First-principles data

When C incorporated on the O sublattice complexed with N incorporated on the O sublattice in monoclinic zirconia (charge +1, on the O site with 3 Zr at 2.05 to 2.16 Å, atom: Zr with 5 O at 2.11 to 2.18 Å, 1 N at 2.15 Å and 1 C at 2.34 Å, 2.2 Å from the defect) is calculated with HSE06 ΔSCF on r²SCAN geometries (remark: such values missed their lab check, which had only other elements; less sure, as charge may have moved towards the hole), the ΔBE(Zr 3d) vs. defect-free bulk is -0.78 eV.

When a Zr atom (bonded to 1 H at 1.99 Å and 7 O at 2.07 to 2.44 Å; bonded to the added H; 3.6 Å into the orthorhombic Hf0.5Zr0.5O2 from the interface) at interstitial H (charge -1; 3.4 Å into the orthorhombic Hf0.5Zr0.5O2 from the interface) in a stack of orthorhombic Hf0.5Zr0.5O2(100) on amorphous SiO2 is calculated with r²SCAN ΔSCF on HSE06 geometries (remark: atoms' shifts narrowly missed their lab check; one small model of the interface; the alloy is an ordered stand-in), the ΔEB(Zr 3d) relative to the same atom in the defect-free system is -0.58 eV.